DFT results

Calculations on a neutral S vacancy defect in ordered Mg0.75Cd0.25S (space group P-43m, #215) (S-rich regime) with DFT-r2SCAN yield a defect formation energy of 4.00 eV.